| compound | space group | case | method | remark | result |
|---|---|---|---|---|---|
| reaction Si2Cl6* → SiCl2SiCl3* + Cl* on Si-terminated PtSi(011) (axes b < a < c) precovered with 3.8 PF3 per nm² | - | supercell area of 1.58 nm² | optB88-vdW//rev-vdW-DF2 | the same calculation in rev-vdW-DF2 missed its lab check on clean surfaces' barriers; the layer has a lower arrangement that the search missed; the surface itself rearranges; DFT didn't follow the whole path; it binds differently on the clean surface | transition-state destabilization relative to the clean surface, both energies referenced to the gas (positive = less stable) 0.22 eV |
| nitrogen on the oxygen site near the interface of a-Al$_{2}$O$_{3}$ on a-InGa$_{3}$Zn$_{2}$O$_{8}$ | - | 2.5 Å into the amorphous InGa3Zn2O8 from interface 1, at a site bonded to 2 Ga + 2 Zn, Fermi level at the VBM of amorphous InGa3Zn2O8, against N2 molecules and O2 molecules | r2SCAN | one site in one model; includes a wider rearrangement of the stack; not checked against measurements | formation energy for a defect charge of +1 3.73 eV |
| gaseous IrO2Cl2 | - | name: dichlorodioxoiridium | G0W0@ωB97X-D3(BJ)//ωB97X-D3(BJ) | not checked against measurements | electron binding energy of occupied level 19, numbered downward from the highest with degenerate levels taken together 29.9 eV; electron binding energy of occupied level 20, numbered downward from the highest with degenerate levels taken together 30.7 eV |
| Al2O3 on GaN(0001) | - | O vacancy with added 2 H (charge +2; 0.9 Å into the amorphous Al2O3 from the interface at the Ga face (0001) of GaN; nearest its centre are H at 1.0 Å, H at 1.8 Å and Al at 1.8 Å) in a stack | PBEsol on HSE06 geometries | atoms' shifts narrowly missed their lab check; one small model of the interface; the glass has partly ordered | defect-induced initial-state ΔE$_{B}$(N 1s) for one atom at a distance of 2.6 Å from the defect center 0.75 eV; defect-induced initial-state ΔE$_{B}$(Ga 2p) for one atom at a distance of 2.8 Å from the defect center 1.07 eV; defect-induced initial-state ΔE$_{B}$(O 1s) for one atom at a distance of 2.8 Å from the defect center 0.92 eV; defect-induced initial-state ΔE$_{B}$(O 1s) for one atom at a distance of 3.0 Å from the defect center 0.86 eV; defect-induced initial-state ΔE$_{B}$(O 1s) for one atom at a distance of 3.1 Å from the defect center 1.02 eV; defect-induced initial-state ΔE$_{B}$(O 1s) for one atom at a distance of 3.4 Å from the defect center 1.12 eV |
| tantalum carbide | Fm-3m, No. 225 | Ga diffusion by exchange with a vacancy, on the C sublattice, in a pair with one C vacancy | r2SCAN | - | Q$_{B}$(Ga, TS) from Bader charge analysis -0.62 e; magnetic moment of Ga at the transition state 0 μ_B; defect relaxation volume in the saddle-point configuration 14.1 Å3; minimum Ga-Ta distance at the transition state 2.21 Å; minimum Ga-C distance at the transition state 2.72 Å |
| titanium disilicide | Cmcm, No. 63 | point defect Nb$_\text{Si}$, most favorable crystallographically distinct site | PBEsol on r2SCAN geometries | not checked against measurements | heat of solution of niobium (references: bulk Nb and bulk Si) 1.23 eV |
| osmium monosilicide | Pm-3m, No. 221 | free-standing [110] nanowire (d = 0.56 nm), longitudinal transport at 300 K, one 8-atom Os$_{4}$Si$_{4}$ unit per period | r2SCAN | not checked against measurements; magnetic here, unlike the bulk, perhaps spuriously | G$_{ball}$ (ΔE$_{F}$ = -0.2 eV) 2.18 G₀; G$_{ball}$ (ΔE$_{F}$ = -0.1 eV) 1.77 G₀; G$_{ball}$ (ΔE$_{F}$ = +0.1 eV) 2.54 G₀; G$_{ball}$ (ΔE$_{F}$ = +0.2 eV) 2.73 G₀ |
| amorphous InGaZnO4 with 6.9 OH per nm² | - | band of the antisymmetric Si-H stretch of SiH2 bonded to two O (one mode per cell) at the reacting site after the step O-SiH2(NEt2)* + H2O → O-SiH2(OH)* + HNEt2 (earlier: SiH2(NEt2)2 binds at O-H and loses NEt2 as HNEt2), 1.2 nm² cell | r2SCAN+rVV10 | one small patch, and a learned potential made the glass; the product may have lower forms | average length of the bonds undergoing the stretching vibration 1.498 Å; interatomic force constant along the bond axis, from the Cartesian Hessian 14.6 eV/Å² |
| Al-Mo compound Al$_{8}$Mo$_{3}$ | C2/m, No. 12 | O$_\text{i}$-V$_\text{Mo}$, V_Mo(4i), β = 101° | LAK + defect scattering theory | not checked against measurements; only the initial slope, as a whole at.% may add far less; may not be converged with the cell's size | Tr(Δρ$_{0}$)/(3c) (c → 0) 16000 μΩ cm per at.% |
| amorphous gallium zinc oxide with an atomic Ga:Zn ratio of 5:1 | - | O atom (bonded to 3 Ga; 2.78 Å from the defect) at interstitial H (charge -1; as a hydroxyl; nearest metals Ga at 2.4 Å, Ga at 2.5 Å, Ga at 2.5 Å, Ga at 2.7 Å and Ga at 2.9 Å) | LAK on r2SCAN geometries | such values missed their lab check; a learned potential made the glass; metals trap two of the electrons; includes a lasting rearrangement of the glass | electric quadrupole coupling constant C_Q of the O-17 nucleus 5.31 MHz |
| bare Cu$_{2}$O (111) substrate | - | surface Cu atom (bonded to O, and to C of the adsorbate; 0.7 Å below the adsorbate-free surface's top heavy atom) beside reacted SiMe3Cl (split into C3H9Si (on Cu and O) and Cl (on Cu)), adsorption density 0.81 nm⁻² | r2SCAN+rVV10 | another termination may be more stable; the surface is metastable, as it has a lower form; includes a rearrangement of the slab; other products may be lower | bonded Cu–O distance 1.91 Å; interatomic distance of the Cu-C bond (substrate to adsorbate) 2.31 Å |
| reaction ZrCp2Cl2* + SiH3* → ZrCp2Cl* + SiH3Cl* on Si-terminated ZrSi2(021) (axes c < a < b) | - | - | harmonic transition-state theory on RPBE//rev-vdW-DF2 | the barrier may be far too high, as the path may not begin at the reactant's lowest pose | log₁₀(k$_{1}$/s⁻¹), forward step, per site with θ = 1 for each adsorbed reactant, T = 200 °C -2.3; log₁₀(k$_{1}$/s⁻¹), forward step, per site with θ = 1 for each adsorbed reactant, T = 300 °C 0.3; log₁₀(k$_{1}$/s⁻¹), forward step, per site with θ = 1 for each adsorbed reactant, T = 400 °C 2.1; common logarithm of the rate constant of the back reaction in s⁻¹ per site, at 300 °C and unit coverages 6.0 |
| gas-phase ligand exchange Ni(acac)2 + AlI3 → Ni(acac)I + Al(acac)I2 | - | acac: acetylacetonate | ωB97X-D3(BJ) | - | internuclear distance of the reacting Al–I bond in the second reactant 2.43 Å; Al–I Mayer bond order in the second reactant (reacting bond) 1.29; q$_{Hirshfeld}$(Al) in reactant 2 0.35 e |
| Ti substituting for Ni at the coincidence interface of NiAl(110) with Ta-terminated WC-type TaN(0001) | - | solute at the most open of the Ni sites, 1.51 nm² of interface per solute, matching 13:20 surface unit cells, rotated 16.1°, TaN at 1.5% and -0.6% strain | r2SCAN | not checked against measurements; an idealized interface, with no sites tried inside the TaN | segregation energy from substitutional solution in the NiAl bulk (negative when the solute is bound) -0.99 eV |
| TaN | P-6m2 | Cr on Ta's site | r2SCAN | not checked against measurements | heat of solution of chromium (references: bulk Cr and bulk Ta) 2.08 eV |
| alpha-quartz SiO2 | P3221 | S on O's site next to Zr on Si's site, charge -1, spin 1/2, about C1 symmetry, nucleus: Si with 4 O at 1.60 to 1.62 Å, 5.05 Å from the atom with the most spin | DD-PBE0 on HSE06 geometries | - | local spin population from Voronoi analysis 0.002 electrons |